{"formula": "tetragonal Rh4MgGe6", "sg": "I-42m, tetragonal", "xc": "r2SCAN meta-GGA", "remark": "metallic, and in good metals electrons carry most of the heat", "B/G ratio": 2.11, "longitudinal acoustic velocity [km/s]": 5.52, "shear wave velocity [km/s]": 2.98, "average speed of sound [km/s]": 3.32, "Debye temperature θ_D [K]": 384, "amorphous limit of the lattice thermal conductivity [W/m-K]": 0.96}
{"formula": "hexagonal MoVSe2S2", "sg": "P-6m2, hexagonal", "xc": "r2SCAN+rVV10", "remark": "metallic, and in good metals electrons carry most of the heat", "B/G ratio": 1.52, "longitudinal acoustic velocity [km/s]": 4.11, "shear wave velocity [km/s]": 2.43, "average speed of sound [km/s]": 2.69, "Debye temperature θ_D [K]": 300, "amorphous limit of the lattice thermal conductivity [W/m-K]": 0.70}